Calculated properties

Calculations on alpha-Ge₃N₄ (biaxially strained by +1.5% in the (0001) plane) with LDA yield a ⟨σ∥⟩ (tension positive) of 5.412 GPa. With PBEsol, we obtain for ZnN₂H₄Se (space group P2₁) (lattice parameters set to ZnN₂H₄Te values) (remark: without LO-TO splitting) a highest Γ-point phonon frequency of 3357 1/cm. Calculations on IrSe₂ (space group P3̄m1) with PBE+D3(BJ) yield a Fermi-level density of states of 0.632 states/eV per atom and an avg. Fermi velocity vF of 4.402 10⁵ m/s. With PBE+D3(BJ), we obtain for As₄O₄SeTe (space group C2/m) (remark: doubtful: the gap is so narrow that the bands may be crossed or inverted) a calculated min. direct gap of 0.144 eV.